At the GAM level, the neutral Rb vacancy (6-fold site) in Rb₃RhF₆ (#2) (30-atom cell, from the pure elements) (remark: doubtful: it includes the strain energy of another functional's geometry) shows a ΔE_f of 3.45 eV.
According to PBEsol, the neutral S vacancy in Cd₃S₂Se (#71) (30-atom cell, from the pure elements) has a ΔE_f of 1.90 eV.
At the HSE06 level, a neutral Ta antisite on the vanadium site in TaNb₂VN₄ (#187) (32-atom cell, from the pure elements) (remark: doubtful: it includes the strain energy of another functional's geometry) shows a ΔE_f of -0.63 eV.
According to AM05, a neutral Hg vacancy (site 1 of 2) in Hg2ZnSe3 (P3m1) (24-atom cell, from the pure elements) (remark: doubtful: it includes the strain energy of another functional's geometry) has a ΔE_f of 1.94 eV.
According to r2SCAN, the neutral S self-interstitial in B1 neptunium monosulfide (32-atom cell, S-rich) has a ΔE_f of -3.04 eV.
At the LDA level, the neutral As vacancy in CaAsP₂ (#2) (32-atom cell, from the pure elements) (remark: doubtful: it includes the strain energy of another functional's geometry) shows a ΔE_f of 1.28 eV.
At the PBEsol level, a neutral Mg antisite on the Ca site in CaMgAu₂ (#123) (32-atom cell, from the pure elements) shows a ΔE_f of 0.49 eV.
At the r2SCAN+rVV10 level, a neutral Mo vacancy (site 2 of 4) in Mo2S3Se (R3m) (36-atom cell, from the pure elements) shows a ΔE_f of 5.99 eV.
At the r2SCAN level, a neutral vanadium antisite on the Cu site (2-fold site) in vesignieite BaH₂Cu₃V₂O₁₀ (#12) (36-atom cell, from the pure elements) (remark: not the ground state) shows a ΔE_f of -4.19 eV.
According to PBEsol, the neutral Al vacancy in In₃Al₂Sb₅ (#8) (30-atom cell, from the pure elements) (remark: doubtful) has a ΔE_f of 2.10 eV.
At the rev-vdW-DF2 level, a neutral interstitial O atom in TiSnS₃Se (#156) (36-atom cell, from the pure elements) shows a ΔE_f of -1.19 eV.
At the r2SCAN level, the neutral Sn self-interstitial in Pd₃NiSn₆ (#14) (40-atom cell, from the pure elements) shows a ΔE_f of 0.89 eV.
At the mBEEF level, the neutral Zn vacancy in Y₃AuZn₂ (#123) (24-atom cell, from the pure elements) (remark: doubtful: it includes the strain energy of another functional's geometry) shows a ΔE_f of 1.45 eV.
At the PBEsol level, the neutral Zr vacancy (site 1 of 4) in Zr₈Ga₄CN₃ (#164) (48-atom cell, from the pure elements) shows a ΔE_f of 5.62 eV.
At the HSE06 level, a neutral Al antisite on the Cu site in Ba₂PdCuAl₆ (#166) (40-atom cell, from the pure elements) (remark: doubtful: it includes the strain energy of another functional's geometry) shows a ΔE_f of 0.11 eV.
According to SevenNet-l3i5+D3(BJ) (machine-learned potential), a neutral interstitial F atom in Cd₃Hg₂ZnTe₆ (#1) (36-atom cell, from the pure elements) has a ΔE_f of -2.62 eV.
According to r2SCAN+D3(BJ)+SOC, the neutral Pt self-interstitial in La₂Ir₃PtSn₄ (#115) (30-atom cell, from the pure elements) (remark: doubtful: it includes the strain energy of another functional's geometry) has a ΔE_f of 0.41 eV.
At the r2SCAN level, a neutral Ti vacancy in TiCoAl4 (Amm2) (36-atom cell, from the pure elements) shows a ΔE_f of 1.70 eV.
According to vdW-DF-C09, the neutral Nb vacancy (site 2 of 2) in Hf₂TaNb₃C₆ (#164) (48-atom cell, from the pure elements) (remark: doubtful: it includes the strain energy of another functional's geometry) has a ΔE_f of 5.56 eV.
According to r2SCAN, the neutral In self-interstitial in InCdTiCl₆ (#149) (27-atom cell, from the pure elements) has a ΔE_f of 0.67 eV.
According to r2SCAN, a neutral Ca antisite on the Sr site in SrCaSi (#216) (24-atom cell, from the pure elements) has a ΔE_f of -0.09 eV.
According to PET-OMat-S (machine-learned potential), the neutral Al vacancy in Fe₂GaAl (#123) (32-atom cell, from the pure elements) has a ΔE_f of 2.06 eV.
At the PET-MAD-S 1.6 (machine-learned potential) level, a neutral Ti antisite on the Pt site (site 2 of 2) in TiPt₃Se₈ (#164) (36-atom cell, from the pure elements) (remark: doubtful: it includes the strain energy of another functional's geometry) shows a ΔE_f of -1.66 eV.
At the PBEsol level, the neutral Co vacancy in ScCo₂C (#180) (36-atom cell, from the pure elements) shows a ΔE_f of 1.49 eV.